According to HSE, Ge<sub>Zr</sub>-Mg<sub>Zr</sub> in monoclinic zirconium(IV) oxide (charge -1, spin 1/2, about C1 symmetry, nucleus: Zr with 7 O at 2.04 to 2.29 Å, 6.69 Å from the atom with the most spin) (remark: this charge is never the stable one; the isotropic part lacks core polarization) has an axial ⁹¹Zr hyperfine coupling b (A∥ = a + 2b) of -0.22 MHz.